bare (110)-oriented molybdenum surface, surface Mo atom (bonded to 10 Mo, and to N and Si of the adsorbate; 0.2 Å above the adsorbate-free surface's top heavy atom; one of 2 alike) beside reacted SiH2(NHtBu)2 (split into C8H21N2Si (on Mo) and H (on Mo)), coverage 0.65 per nm² by RPBE ΔSCF on r2SCAN+rVV10 geometries (remark: its lab check passed, but had no case like this; other products may be lower) -> core-level Mo 3d5/2 binding energy (from the Fermi level, calibrated to one measured line) 227.82 eV, core-level Mo 3d5/2 binding-energy shift (relative to the substrate's own line) -0.08 eV